{"formula": "CaMnTi(PO4)3", "sg": "Cc", "case": "at 300 K", "xc": "r²SCAN+U", "100 × τ_4ph⁻¹/τ_total⁻¹ for heat-carrying modes": 16, "tunnelling contribution as a percentage of thermal conductivity": 51}
{"formula": "CdK2P2O7", "sg": "C2/c", "case": "300 K", "xc": "r2SCAN meta-GGA", "100 × τ_4ph⁻¹/τ_total⁻¹ for heat-carrying modes": 15, "tunnelling contribution as a percentage of thermal conductivity": 24}